With HSE, we obtain for YBi2O4Br in P4/mmm a calculated E_gap of 2.3 eV.

With r2SCAN+rVV10, we obtain for CsNa3Pb4Cl12 in Im-3 a calculated E_gap of 3.4 eV.

Calculations on Ba6Au3Sn in P21/m with r²SCAN yield a calculated E_gap of 0.0 eV.

Calculations on Rb2OSeCl4 in Cmcm with r2SCAN+rVV10 yield a calculated E_gap of 3.3 eV.

With r²SCAN, we obtain for K2SnCl4·H2O in Pnma a calculated E_gap of 4.2 eV.

With HSE, we obtain for ErNiNpO6 in P-31c (remark: 4f levels left out) a calculated E_gap of 2.5 eV.

Calculations on La4AgAu3 in Pmm2 with r²SCAN yield a calculated E_gap of 0.0 eV.

Calculations on LaMnSb3 in Pbcm with r2SCAN+rVV10 yield a calculated E_gap of 0.0 eV.